crystal & space group & functional & remark & electron effective mass [mₑ] \\
\hline
Mg3S2Te & Cmc21, orthorhombic & TPSS & - & 0.23 \\
MgS2TeZn2 & Imm2, orthorhombic & r²SCAN & - & 0.20 \\
Cl2HgSb2Se2 & C2/m, monoclinic & GGA-PBEsol & - & 0.15 \\
GeSSe & I212121, orthorhombic & r²SCAN & - & 0.71 \\
AlGa2In2P5 & Imm2, orthorhombic & GGA-PBEsol & - & 0.11 \\
CdNa2Se4Sn & I-4, tetragonal & r²SCAN+D3(BJ) & - & 0.26 \\
C4Si3Ti & R3m, rhombohedral & GGA-PBEsol & - & 0.91 \\
GeSi4C5 & P3m1 & LDA & - & 0.36 \\
AsCaH & P21/m, monoclinic & r²SCAN & - & 0.40 \\
Cl4Fr2Ge & I4/mmm, tetragonal & HISS & - & 0.29 \\
AsBa2Cd4P2Sb & I4mm, tetragonal & r²SCAN & - & 0.20 \\
CaMnO8S2 & C2/m, monoclinic & LDA & - & 2.72 \\
scandium niobate & I41/a, tetragonal & mBEEF & - & 1.95 \\
CaCsF4Tl & I4mm, tetragonal & r²SCAN & - & 0.77 \\
Cl4RbSTa & C2, monoclinic & r²SCAN+D3(BJ)+SOC & - & 1.69 \\
Mg2HgCd3S3Te3 & P31m & GGA-PBEsol & doubtful: the gap is so narrow that the bands may be inverted & 0.09 \\
Bi3Fe2Pt2SbZr4 & C2, monoclinic & r²SCAN & doubtful & 2.20 \\
AsBr3CdCl3Rb & P1, triclinic & r²SCAN & - & 1.34 \\
AgAuCs2K2Sb2 & P-1, triclinic & rev-vdW-DF2 & - & 0.34 \\
BaITe & Immm, orthorhombic & r²SCAN & - & 0.40 \\
Al2BGa2P5 & R3m, rhombohedral & mBJ & - & 0.27 \\
AgBiI6Li2 & R3, rhombohedral & r²SCAN & - & 0.80 \\
Sr2NF & R-3m & GGA-PBEsol & - & 0.33 \\
AlO2PS2 & P1, triclinic & WC & - & 0.89 \\